{"compound": "amorphous Ga2O3", "system": "Ga atom (bonded to 6 O; 3.46 Å from the defect) at an O vacancy holding one H (charge +1; as H on metal; the missing O was bonded to 3 Ga; nearest metals Ga at 1.9 Å, Ga at 1.9 Å, Ga at 2.2 Å, Ga at 3.2 Å and Ga at 3.4 Å)", "method": "HSE06 on r2SCAN geometries", "remark": "such values missed their lab check; a learned potential made the glass", "⁷¹Ga quadrupole coupling constant (C_Q) [MHz]": -16.4}
{"compound": "Mg on the Si site at the (131) twin boundary in C54 TiSi2", "system": "substituting for Si 0.4 Å from the boundary plane, one solute atom per 0.73 nm², with a the shortest axis and c the longest", "method": "r²SCAN", "remark": "not checked against measurements", "bulk-to-segregation-site energy difference for the solute, substitutional in bulk TiSi2 as reference (negative = exothermic segregation) [eV]": -0.42}